* Q³ α-cristobalite SiO₂(101) surface (4.9 SiOH nm⁻²), band of the C-C stretch of CH bonded to two C and Hf (the lower in wavenumber of 2 such; one mode per cell) at the reacting site after the step O-Hf(C5H5)(NMe2)(OH)* + H2O → O-Hf(C5H5)(OH)2* + HNMe2 (earlier: HfCp(NMe2)3 binds at O-H and loses NMe2 as HNMe2, then H2O replaces the grafted group's NMe2 with OH, releasing HNMe2), 1.6 nm² surface cell: r²SCAN+rVV10 (remark: not checked against measurements; the product may have lower forms) infrared intensity (per cell, field normal to the surface) 0.2 km/mol
* β-Si₃N₄(0001) with NH₂ and NH coverages of 6.0 and 6.0 nm⁻², band of the twist of NH2 bonded to Hf and Si (mixed with the rock of NH2 bonded to Hf and Si; the lower in wavenumber of 2 such; one mode per cell) at the reacting site before the step N-HfCl(NH2)2* + NH3 → N-Hf(NH2)3* + HCl (earlier: HfCl4 binds at N-H and loses Cl as HCl, then NH3 replaces the grafted group's Cl with NH2, releasing HCl (twice)), 1.5 nm² surface cell: DFT (PBEsol) (remark: not checked against measurements) infrared intensity (per cell, field normal to the surface) 0.7 km/mol